Calculated properties

the gas-phase reaction ZrF4(py) → ZrF4 + pyridine, py: pyridine; a collision-limit estimate on PBE0-D3(BJ) (remark: not checked against measurements); log10 of an upper bound on the high-pressure rate constant in s⁻¹ at 200 °C: 6.9; log10 of an upper bound on the high-pressure rate constant in s⁻¹ at 300 °C: 8.7; log10 of an upper bound on the high-pressure rate constant in s⁻¹ at 400 °C: 10.1